DFT results

H-passivated Si(111) surface with one H bonded to each top-layer Si, gain peak (mostly the antisymmetric C-H stretch of CH3 bonded to C) in the infrared difference spectrum (after less before, reacting groups only, field normal to the surface, 20 cm-1 line width) of the step Si-H* + Hf(NEtMe)4 → Si-Hf(NEtMe)3* + HNEtMe, cell area 1.2 nm² by r2SCAN+rVV10 (remark: not checked against measurements; this method's intensities are noisy on Si and Ge, and weak ones by twofold or more; the product may have lower forms) -> infrared intensity gained (per cell, as that of one line of the same height) 39 km/mol